GaMe3 adsorbed on bare rutile GeO2(110), coverage 0.93 per nm², reacted: split into GaC2H6 (on O) and CH3 (on Ge), 1 Ga-C bond opened | rev-vdW-DF2//r2SCAN+rVV10 (remark: not checked against measurements; depends on the slab's thickness; other products may be lower) | reactive adsorption energy relative to the gas-phase molecule (negative = exothermic) -2.54 eV
Mo3Si [Pm-3n], free-standing 1.41 nm thick (100) film, 11 atomic layers, both faces Mo/Si-terminated, 300 K, current along the more conductive in-plane <100> axis | r²SCAN (remark: not checked against measurements) | ballistic conductance normalised to width 13.1 G₀/nm | ballistic conductance per unit cross-sectional area 0.722 ×10¹⁵ S/m² | ballistic conductance per unit area relative to bulk 0.874 | (σ/τ)/(σ/τ)_bulk at equal constant τ 0.545
C [Fd-3m], Mg on C's site next to interstitial C, charge -2, C1 but nearly Cs symmetry, further mode above the host's phonon bands: the 4th highest of 5 calculated, largest on a C with 4 C as neighbours | r²SCAN (remark: the defect has a further local mode, which wasn't calculated) | harmonic vibrational frequency 1420 cm^-1
initially bare GaAs(110), after adsorbing 13.3 O per nm², reaction 1/2 O2(g) → O(surface), 1.35 nm² cell | RPBE//r2SCAN+rVV10 (remark: r2SCAN+rVV10 missed its lab check on metals; a rebuilt layer, which a real surface needn't reach) | mean energy change of the reaction on going from zero to this coverage -2.07 eV | incremental reaction energy, averaged from 8.9 per nm² up to this coverage -1.99 eV
amorphous HfOF2, reaction Hf* + F* + Ga(NMe2)3(g) → Hf(NMe2)* + GaF(NMe2)2(g) at a top Hf atom (originally bonded to 6 F), periodic surface cell, 1.39 nm² in area | rev-vdW-DF2//r2SCAN+rVV10 (remark: not checked against measurements; one site of one small amorphous model) | reaction energy of ligand uptake 0.17 eV
B4 OZn, Zn vacancy adjacent to Ag replacing Zn, charge -2, spin 1/2, about Cs symmetry, nucleus: O with 3 Zn at 1.89 Å, 3.33 Å from the atom with the most spin, mean of 2 alike | HSE06 | isotropic part of the ¹⁷O hyperfine tensor -4.02 MHz | anisotropic ¹⁷O hyperfine coupling constant b (A∥ = a + 2b) -1.59 MHz | ¹⁷O quadrupole coupling constant 4.13 MHz | η_Q 0.09 | Voronoi spin population of the atom 0.009 electrons | atomic s spin population ρ_s (PAW sphere) 0.001 electrons
TiN/o-Hf0.5Zr0.5O2/TiN stack in short circuit ((001)-oriented Pca2_1 film, Ti-terminated (111) electrodes), 8 cation planes thick, ordered alloy, rock-salt TiN strained to fit the film, abrupt single-domain model, polarization counted from cubic fluorite, with Nb in place of all the outermost cations and 1/2 O added for each outermost cation at its top interface, polarized away from the top interface | spin-polarized r2SCAN+rVV10 on geometries relaxed without spin (remark: the same calculation in HSE06 missed its lab check; the film became distorted at an interface) | n-type Schottky barrier with polarisation pointing away from the interface 1.65 eV | n-type Schottky barrier with polarisation pointing towards the interface 0.33 eV | hole Schottky barrier height with polarization pointing away from the interface 2.92 eV | p-type SBH (polarization into the interface) 4.25 eV
a-InZnO (In:Zn = 2:1), O atom (bonded to 1 In and 3 Zn at 1.93 to 2.14 Å), defect-free, melt-quenched sample 8 | LAK on r2SCAN geometries (remark: such values missed their lab check; a learned potential made the glass) | ¹⁷O QCC (C_Q) 2.10 MHz
Ru [P63/mmc], Mg-O pair (Mg on Ru's site and interstitial O), 96-site supercell, 1.84 Å apart, sharing no host neighbours, O beside 3 Ru | r²SCAN (remark: not checked against measurements) | binding energy E_b (positive values indicate an attractive interaction) 0.866 eV
O3Y2 [Ia-3, cubic], bixbyite, tensile strain along [100] with the remaining stresses zero | r²SCAN (remark: past the first instability in r2SCAN) | lowest zone-center optical phonon frequency under 20% tensile strain (negative = imaginary) -1.96 THz
α-Al2O3 (1-102) surface without adsorbates, etch step *AlF2 + HF(g) → *AlF2-F + H (on 1 O), where F is shared with Al (HF splitting its H-F bond; once the site has reacted with 2 HF), simulation box with 1.22 nm² in-plane area | r2SCAN+rVV10 (remark: charges from the smooth valence density) | net Bader charge on the atoms originating from the gas, with the products adsorbed -0.21 e
4H-SiC [P63mc], B on C's site next to Cl on C's site, 4H polytype, charge -2, C1 symmetry, local vibrational mode: the only one, mainly a stretch of Si-B | HSE06 at r2SCAN's lattice (remark: may lie within the host's longitudinal optical band) | harmonic vibrational frequency 975 cm^-1
bare In0.5Ga0.5As(110) slab, etch step ClF3(g) → ClF (near the surface, with no covalent bond to it) + F (on 1 As) + F (on 1 In) (ClF3 breaking its Cl-F bond), simulation box with 1.46 nm² in-plane area | r2SCAN+rVV10 (remark: the alloy is an ordered stand-in) | zero-point contribution to the adsorption energy of the reactant 0.01 eV
Si(100)-(2×1) fully covered by NH2–Si–Si–H dimers, all oriented the same way within the row, etch step (*Si)2(*SiH)Si(NH2) + HBr(g) → (*Si)(*SiH)SiBr(NH2) + *SiH (HBr breaking the Si-Si back bond), simulation box with 1.18 nm² in-plane area | RPBE//r2SCAN+rVV10 (remark: not checked against measurements) | energy change on forming the product from the separated reactants at the most favourable site identified 0.29 eV
amorphous In-Ga-Zn-O (In:Ga:Zn = 2:3:1), 102 O atoms, defect-free, melt-quenched sample 6 | r2SCAN with semicore states (remark: such values missed their lab check; a learned potential made the glass) | ¹⁷O C_Q magnitude averaged over all sites 4.10 MHz | mean absolute ¹⁷O quadrupolar coupling constant C_Q over the 68 sites coordinated by 3 metal atoms 4.88 MHz | mean absolute ¹⁷O quadrupolar coupling constant C_Q over the 33 sites coordinated by 4 metal atoms 2.44 MHz
NH-terminated TiN(111) (1 ML of NH on the sites of the next N layer), O atom (in H2O, which has no bond to the surface; bonded to 2 H; accepting an H bond from N, donating an H bond to O) of reacted H2O2 (split into O (on Ti) and H2O (with no bond to the surface)), at a coverage of 1.08/nm² | RPBE ΔSCF on r2SCAN+rVV10 geometries (remark: not checked against measurements; an idealized termination; other products may be lower; a charge-transfer final state, so the main line may lie higher) | O 1s CLS (ref. O bonded to H and O in gaseous H2O2, work function of the adsorbate-free surface added) -5.49 eV
clean Cu(100), surface Cu atom (bonded to 8 Cu, and to Hf of the adsorbate; 0.3 Å below the adsorbate-free surface's top heavy atom) beside intact adsorbed HfCl4, at a coverage of 0.99/nm² | RPBE ΔSCF on r2SCAN+rVV10 geometries (remark: its lab check passed, but had no case like this) | Cu 2p3/2 binding energy (referenced to the Fermi level, calibrated to one measured line) 933.27 eV | Cu 2p3/2 CLS relative to the substrate component 0.46 eV
O3 adsorbed on β-Si3N4(10-10) with 4.5 NH2 and 4.5 NH per nm², coverage 0.76 per nm², intact | HSE06-D3//r2SCAN+rVV10 (remark: not checked against measurements; the gap nearly closes, so it's sensitive to the cell and method; at best metastable, as a reacted form is lower in r2SCAN+rVV10) | E_ads (negative for stable adsorption) -0.23 eV
Si0.5Ge0.5(100)-(2×1):Cl (one Cl per dimer atom), etch step (*Si)2SiCl2 + HCl(g) → (*Si)SiCl3 + *SiH (HCl breaking the Si-Si back bond; once the site has reacted with 1 HCl), initial coordination shell of Si: two Cl at 2.06 and 2.07 Å, two Si at 2.36 and 2.38 Å, rupture of the 2.38 Å bond, supercell area 1.22 nm² | HSE06-D3(BJ)//r2SCAN+rVV10 (remark: includes the strain of a crowded layer; its k-points omit Γ, so the gap may be too wide; one random arrangement of the alloy; other bonds change too) | computed thin-slab band gap including surface states at the transition state 1.83 eV
amorphous InGaZnO4 quenched at 3 K/ps, O atom (of a hydroxyl; neighbours Ga at 1.84 Å (which has 4 O), In at 2.12 Å (5 O); H at 1.004 Å; 1.0 Å from the defect) at interstitial H (charge +1; as a hydroxyl; nearest metals Ga at 2.4 Å, In at 2.6 Å, Zn at 2.7 Å, Zn at 2.7 Å and Ga at 2.9 Å) | r2SCAN with half a core hole (remark: such values missed their lab check; a learned potential made the glass) | shift in the O K-edge absorption threshold with respect to the same atom without the defect 2.69 eV | defect-induced shift of the same atom's O K-edge absorption centroid 1.86 eV
a-InZnO (In:Zn = 5:1), O atom (bonded to 3 In and 1 Zn; 3.36 Å from the defect) at interstitial H (charge +1; as a hydroxyl; nearest metals In at 2.5 Å, In at 2.6 Å, In at 2.7 Å, In at 2.8 Å and Zn at 2.9 Å) | r²SCAN (remark: not checked against measurements; a learned potential made the glass; without the cell's charged background, about 0.2 eV higher per unit of positive charge; with the core hole its sign may differ) | initial-state contribution to the O 1s binding energy shift from the average over O atoms in the defect-free film -0.27 eV | initial-state O 1s core-level binding energy shift relative to the same atom in the defect-free structure -0.09 eV
zinc-blende CdTe [F-43m, cubic], Cd vacancy adjacent to Na replacing Cd, charge -1, atom: Cd with 3 Te at 2.76 to 2.78 Å, 5.1 Å from the defect | PBEsol ΔSCF on r2SCAN geometries (remark: such values missed their lab check, which had only other elements) | change in cadmium 3d binding energy from its perfect-crystal value 0.31 eV
near-interface oxygen vacancy in the Al2O3/In-terminated InP(001) stack, 0.1 Å into the amorphous Al2O3 from interface 1, the upper cation-terminated (001) face of InP against Al2O3, at a site bonded to 1 Al + 2 In | r²SCAN (remark: one site in one model; shallow levels aren't counted; includes a wider rearrangement of the stack; a lower structure may be missing) | stable defect charge at E_F − E_V = 0, with E_V that of InP 2 e | thermodynamically stable charge state at E_F = E_CBM in InP 0.00 e
InAlP2 (P-4m2) with Mg on 12.5% of the Al sites (1.4×10²¹ cm⁻³), ordered alloy, periodic array of neutral dopants, at the undoped r2SCAN lattice, no spin-orbit coupling | HSE06 on r2SCAN geometries (remark: not checked against measurements) | impurity scattering potential for holes (rms matrix element times cell volume) at q = 0.78 Å⁻¹ and 0.21 eV from the valence band edge 42 eV Å³
SiH3N(CH3)2* dissociation into SiH2N(CH3)2* and H* on the Si-terminated (112) surface of tetragonal WSi2 with 12.9 preadsorbed O atoms per nm², slab area 1.24 × 10⁻¹⁴ cm² per cell | RPBE//rev-vdW-DF2 (remark: the surface itself rearranges; may include a further rebuilding of the surface) | intrinsic activation energy of the surface step, from the adsorbed reactant 1.43 eV | change in transition-state energy from the clean surface, with both energies relative to the gas 1.14 eV
Co at the Mo(110)/TiN(111) coincidence interface with N-terminated TiN, interfacial solute density of one atom per 0.98 nm², 14:13 surface cells in coincidence at 0.8°, TiN side strained by 0.2% and -2.7% | PBEsol (remark: not checked against measurements; an idealized interface, with no sites tried inside the TiN) | lowest segregation energy, referenced to a substitutional site in bulk Mo (negative values favour segregation) -0.41 eV
bare (110) surface of RuAl, ordered monolayer of the phosphonic acid C6H6F9O3P (R-PO(OH)2 → RPO3H* + ½ H2, R = 1H,1H,2H,2H-perfluorohexyl), molecular coverage 2.66 nm⁻², 1 per periodic cell | optB88-vdW on rev-vdW-DF2 geometries (remark: not checked against measurements; r2SCAN+rVV10's magnetism here may be an artefact) | SAM formation energy per molecule vs the unfunctionalized surface and gas-phase precursor (negative if exothermic) -2.63 eV
reaction 5 Ti(CH3)2Cp2(g) + 3 SiH3CH3(g) → Ti5Si3(s) + 10 CpH(g) + 13/2 C2H4(g) + 6 H2(g) | ωB97M(2) with measured sublimation enthalpies and rev-vdW-DF2's formation energy of the solid (remark: the same calculation in ωB97M-V missed its lab check) | enthalpy of reaction at 298 K 10.00 eV
(101) surface of α-cristobalite SiO2 with 4.9 Q³ silanols/nm², band of the rock of CH3 bonded to C (the highest in wavenumber of 5 such; one mode per cell) at the reacting site after the step O-HfCl3* + tBuOH → O-HfCl2(OtBu)* + HCl (earlier: HfCl4 binds at O-H and loses Cl as HCl), computational cell 1.6 nm² in area | r2SCAN+rVV10 (remark: not checked against measurements; the product may have lower forms) | absolute IR intensity A per cell (E-field perpendicular to the surface) 7.9 km/mol
Ru in place of Al at the Al3Sc(111) / TaN(0001) (WC-type, N-terminated) coincidence interface, interfacial solute density of one atom per 0.87 nm², 1:4 surface cells in coincidence at 0°, TaN side strained by -1.6% and -1.6% | RPBE (remark: the same calculation in r2SCAN missed its lab check; an idealized interface, with no sites tried inside the TaN; the conductor would break within itself first; the fracture surfaces are metastable) | change in Griffith work of interfacial separation per solute atom (Rice-Wang, negative if embrittling), solute on the Al3Sc fracture surface 0.66 eV
AlH3(N(CH3)3) adsorbed on Al/Sc-terminated Al3Sc(111) precovered with 7.7 Br per nm², slab area 1.16 × 10⁻¹⁴ cm² per cell | rev-vdW-DF2 (remark: a rough estimate, and no saddle; the path's top lies elsewhere) | E_barrier for adlayer penetration, from the gas phase 0.33 eV
Ag substituting for Al at the Σ3 (111)[1-10] symmetric tilt grain boundary in CsCl-type NiAl, one solute atom per 0.57 nm² | r²SCAN (remark: not checked against measurements) | energy of the solute at its most stable segregation site minus that on a substitutional site in bulk NiAl -0.39 eV